r2SCAN+rVV10 gives antipolar orthorhombic (Pbca) Hf0.5Zr0.5O2 with Al on 6.25% of the cation sites and compensating vacancies on 1.56% of the O sites (clamped to the polar phase's (111) plane at -2% biaxial strain, in its own lowest orientation, one quasi-random Hf15Zr15Al2O63 cell) (remark: not checked against measurements) a pseudocubic lattice parameter, shortest axis of 4.955 Å, an intermediate pseudo-cubic cell parameter of 5.022 Å and a pseudocubic long-axis length of 5.181 Å.
r2SCAN+rVV10 gives monoclinic (P21/c) ZrO2 with Nd on 6.25% of the cation sites and compensating vacancies on 1.56% of the O sites (stress-free, one quasi-random Zr30Nd2O63 cell) (remark: not checked against measurements) a pseudocubic lattice parameter, shortest axis of 5.149 Å, an intermediate pseudo-cubic cell parameter of 5.264 Å and a pseudocubic long-axis length of 5.301 Å.